Simulation summary

The (100) surface of CdIn2Te2Se2 [C2] was studied in HSE06, as a correction to r2SCAN+rVV10, where its ionization potential from the HSE06 hybrid functional equals 6.31 eV and its depth of the HSE06 conduction band edge below the vacuum level at the most stable surface equals 4.73 eV. a MgNiIn₄(010) slab [Cmcm] (no spin) was studied in r²SCAN, where its work function φ equals 4.12 eV. Within r²SCAN, Ti6ZnGa [Pmm2] is found to have a bulk modulus of 111 GPa. Within r2SCAN, with PBEsol+U's ε∞, Ba2CrTaO6 [P63/mmc] is found to have a static ε_r of 25.1. Within r²SCAN, Ho₄CdS₂ [Cmcm] is found to have a mass per unit volume of 8.17 g/cc, a formation energy with respect to competing phases of 0 meV per atom and a total density of states (TDOS) at E_F of 0.64 per eV per atom. Within BEEF-vdW, on RPBE's structures, a Fe₄Pt(121) slab [I4/m] (slab: large) is found to have a H adsorption energy (BEEF-vdW) of -0.42 eV, a N adsorption energy (BEEF-vdW) of -0.41 eV and a ΔE_H* − ΔE_N* from BEEF-vdW of -0.01 eV. FeRu [Pm-3m] was studied in r²SCAN, where its mass per unit volume equals 9.99 g/cc, its formation energy with respect to competing phases equals 48 meV per atom, its cohesion energy equals 5.43 eV per atom and its total density of states (TDOS) at E_F equals 0.72 per eV per atom. a L12 Ni₃In(111) slab was studied in r²SCAN, where its r2SCAN-calculated energy of nondissociative adsorption of N₂ equals -0.35 eV. Within r²SCAN, a Ba₄O₃(100) slab [Pm-3m] is found to have a r2SCAN-calculated energy of nondissociative adsorption of NH₃ of -0.52 eV. Within r²SCAN, SrLaPtAs2 [C2/m] is found to have a ΔH_f of -1.35 eV per atom. a LiNi₃Ga₄(321) slab [Im-3m] (no spin) was studied in r²SCAN, where its surface energy γ equals 1.05 J m⁻². ErBi3O6 [R-3] was studied in r²SCAN, where its mass per unit volume equals 8.68 g/cc and its formation energy with respect to competing phases equals 68 meV per atom.